BaAu (Pm-3m) / linear response in PBEsol / electron-phonon coupling λ 0.53
F5Li5OV (P4/mmm) / r2SCAN+U / largest atomic moment 2.15 μB / magnetisation 0.00 T / lead of parallel spins over the best other order -213 meV per magnetic atom
Th3P4 (I-43d) / Boltzmann equation in r2SCAN / share of the lattice thermal conductivity that is tunnelling between modes at 600 K by the Boltzmann equation in r2SCAN 10 % / mean lattice thermal conductivity at 600 K by the Boltzmann equation in r2SCAN 2.18 W/(m K) / ratio of the best direction's lattice thermal conductivity to the worst's at 600 K by the Boltzmann equation in r2SCAN 1.00 / lattice thermal conductivity in its worst direction at 600 K by the Boltzmann equation in r2SCAN 2.18 W/(m K) / mean width of the phonons, as a share of their frequency, at 600 K by the Boltzmann equation in r2SCAN 2.5 %
AgBr2PSr2 (P63/mmc) / r²SCAN / density 4.27 g/cm³ / energy above competing phases 31 meV/atom / cohesive energy 3.71 eV/atom
Cu2BeTiSe4 (copper beryllium titanium selenide) (P-42m), temperature: 300 / Boltzmann equation in PET-MAD, on a structure that the potential relaxed and DFT didn't / mean lattice thermal conductivity at 300 K by the Boltzmann equation in a learned potential 5.77 W/(m K) / lattice thermal conductivity in its best direction at 300 K by the Boltzmann equation in a learned potential 6.81 W/(m K) / lattice thermal conductivity in its worst direction at 300 K by the Boltzmann equation in a learned potential 5.24 W/(m K) / ratio of the best direction's lattice thermal conductivity to the worst's at 300 K by the Boltzmann equation in a learned potential 1.30 / mean lattice thermal conductivity with one isotope of each element at 300 K by the Boltzmann equation in a learned potential 5.91 W/(m K) / mean width of the phonons, as a share of their frequency, at 300 K by the Boltzmann equation in a learned potential 1.4 %
BaZn4As3 (P4/mmm), no spin / r²SCAN / density 5.96 g/cm³ / cohesive energy 2.53 eV/atom / states at Fermi level 0.183 per eV per atom
F3INaSb (P-1) / r²SCAN / formation energy -2.20 eV per atom
BrSbTe3Zn5 (P1) / the Wannier-Mott model (on r2SCAN's masses and permittivity) / radius of the exciton by the Wannier-Mott model 44.4 Å / binding energy of the exciton by the Wannier-Mott model 0.021 eV
MgCuSn3P5 (magnesium copper tin phosphide) (C2) / HSE06 / computed least direct gap 1.04 eV / computed band gap with spin-orbit coupling 1.04 eV
K2HgSnSe4 (potassium mercury tin selenide) (I-42m), start: r²SCAN / G0W0 from r2SCAN / least direct gap by G0W0 from r2SCAN 2.90 eV / excess of the least direct gap over the band gap by G0W0 from r2SCAN 0.03 eV
YSbF6 (Pm) / r²SCAN / largest coupling of a longitudinal thickness vibration 23.0 % / largest longitudinal piezoelectric strain coefficient 20.2 pC/N / largest longitudinal piezoelectric stress coefficient 1.95 C/m² / largest transverse coefficient e31,f of a clamped film 1.86 C/m² / largest longitudinal piezoelectric voltage coefficient 160.5 mV m/N / largest harvesting figure e31,f²/ε 14.7 GPa
NOClF4 (I4cm) / r2SCAN+D4 / volume 14.0 Å³ per atom